First-principles data

1. gas-phase dissociative electron attachment e⁻ + Mo(tBu)Cl5 → MoCl5⁻ + tBu: r²SCAN-D4//ωB97X-D3(BJ) (remark: not checked against measurements; the neutral has a lower form) minimum energy thermochemically required for the reaction at 0 K -3.75 eV
2. otherwise H-covered 4H-SiC(11-20), reaction H(g) + CH3* → CH4(g) (abstraction by a radical) at a surface Si atom, neighbouring C site occupied by H, cell area 1.07 nm²: r²SCAN+rVV10 zero-point energy correction to the reaction energy from the separated reactants to the separated products 0.19 eV
3. IrAl(110) slab with one As atom substituted at the Al site 2.2 Å below its Al/Ir-terminated surface: rev-vdW-DF2 (remark: this method missed its lab check on pure metals) formation energy of substitutional As at the Al site relative to AsH₃(g) − 3/2 H₂(g) and Al(s) 1.85 eV, solute segregation energy (zero at the corresponding site 4.4 Å deep, negative where this site is more stable) -0.76 eV
4. ZnInGaO4 [R3m], Cr on Ga's site, ordered model, charge +1, 2 unpaired electrons, no free-carrier scattering, 1e20 defects/cm³, averaged over directions: r²SCAN + T-matrix and Boltzmann transport (remark: this method missed its lab check on dopants that give free carriers; the defect's scattering is probably a little low; leaves out scattering by the defect's spin or reorientation; the real, disordered material conducts heat much less well) lattice thermal conductivity at 300 K with a boundary scattering length of 20 nm 5.51 W m-1 K-1, lattice thermal conductivity at 300 K with a boundary scattering length of 100 nm 9.92 W m-1 K-1, lattice thermal conductivity at 300 K with a boundary scattering length of 1000 nm 16.9 W m-1 K-1
5. ruthenium monosilicide [Pm-3m], unsupported (110) film with a thickness of 1.24 nm, made, 6 monolayers: RPBE on rescaled r²SCAN geometries g(E_F), electronic density of states per atom at the Fermi level 0.288 states/(eV atom)
6. amorphous In-Ga-Zn oxide (In:Ga:Zn = 1:4:1), Ga atom (bonded to 6 O; 3.15 Å from the defect) at an O vacancy holding two H (charge 0; as two H on metals; the missing O was bonded to 1 In and 2 Ga; nearest metals Ga at 2.1 Å, Ga at 2.4 Å, In at 2.5 Å, Ga at 2.9 Å and Ga at 3.3 Å): r2SCAN (remark: such values missed their lab check; a learned potential made the glass; the sign means little, as η is near 1) C_Q (e²qQ/h) of ⁷¹Ga -17.6 MHz, quadrupole asymmetry parameter η 0.99
7. hydroxylated monoclinic ZrO2(-111), with 4.5 bridging OH per nm², reaction O-H* + HfCl4 → O-HfCl3* + HCl at a full inhibitor layer of aniline (bound by aniline + OH* → C6H6N* + H2O; 2.3 per nm²), less one molecule per cell,, 1.33 nm² cell: r²SCAN+rVV10 (remark: not checked against measurements; the separated products may be too high) overall reaction energy, separated reactants to separated products -1.86 eV
8. a free-standing (111) film of 2 cation layers cut from non-polar orthorhombic (Pbcn) Hf0.5Zr0.5O2, indexed on a 4.9 × 5.7 × 5.2 Å cell, Hf and Zr in alternate planes, bare: HSE06 on r²SCAN+rVV10 geometries (remark: not checked against measurements; the film left that phase as it relaxed, and what it became depends on the search; the k-mesh can miss a band edge) mean ionization potential (IP) of the top and bottom surfaces 7.89 eV, electron affinity referenced to the mean vacuum level of the two surfaces 2.24 eV, calculated band gap E_g (counting any surface states) 5.65 eV
9. slab model of the monoclinic HfO₂ (011) surface (P21/c, free-standing, 8 cation layers), bare slab subjected to a biaxial strain of +3%: one-shot HSE06 on r²SCAN+rVV10 orbitals and geometries (remark: not checked against measurements) surface energy γ (mean of both faces, relative to the equally strained crystal) 1.47 J/m^2, E − E_bulk(monoclinic P21/c, unstrained) 504.4 meV per cation, energy of the bulk counterpart under the same strain above the strain-free bulk P21/c phase 51.1 meV per cation
10. cleavage of hydrogen from surface-bound SiH₂CH₃, with SiHCH₃ and H both staying adsorbed, on NbSi₂(10-12) terminated by silicon: r²SCAN+rVV10//rev-vdW-DF2 (remark: the same calculation in rev-vdW-DF2 missed its lab check; further bonds break past the saddle) E_a from the adsorbed reactant 0.05 eV
11. PtAl [P213], free-standing 0.34 nm thick (110) film, 6 atomic layers, both faces Al-terminated and cut 0.65 Å above the next Al/Pt layer, 300 K, current along [1-10]: r2SCAN (remark: not checked against measurements) ballistic conductance per unit width for a Fermi level shift of -0.2 eV 2.11 G₀/nm, ballistic conductance per unit width for a Fermi level shift of -0.1 eV 2.17 G₀/nm, ballistic conductance per unit width for a Fermi level shift of +0.1 eV 2.79 G₀/nm, ballistic conductance per unit width for a Fermi level shift of +0.2 eV 2.77 G₀/nm
12. neutral Cr atom interacting with a neutral Rh atom in vacuum, lowest-energy electronic state found: scalar-relativistic r²SCAN energy of the next electron configuration found above the lowest at 0.45 Å separation 0.53 eV, energy of the next electron configuration found above the lowest at 0.5 Å separation 0.38 eV, energy of the next electron configuration found above the lowest at 0.6 Å separation 0.36 eV, energy of the next electron configuration found above the lowest at 0.7 Å separation 0.26 eV, energy of the next electron configuration found above the lowest at 0.8 Å separation 0.14 eV, energy of the next electron configuration found above the lowest at 0.9 Å separation 0.18 eV
13. Ge(100)(2×1) with two H atoms per dimer (one on each Ge), etch step (*Ge)2(*GeH)GeH + MeOH(g) → (*Ge)2(*GeH)Ge(OCH3) + H2(g) (MeOH replacing H), simulation cell of 1.28 nm²: r²SCAN+rVV10 length of the newly formed Ge–O bond in the product 1.80 Å
14. wurtzite cadmium sulfide, F interstitial defect: DD-RSH-CAM (remark: a lower state may be missing; this method missed its lab check) most positive thermodynamically stable charge state 1 e, lowest stable defect charge state -1 e
15. Σ3 (110) twist grain boundary in bcc Fe: PBEsol (remark: the same calculation in r2SCAN missed its lab check) excess energy of the grain boundary per unit area 0.601 J/m^2
16. reaction NH* + O* → OH* + N* on Si-terminated C49-TiSi2(021) (axes a < c < b): RPBE//rev-vdW-DF2 (remark: not checked against measurements) surface reaction energy ΔE, each adsorbate in its own cell 0.29 eV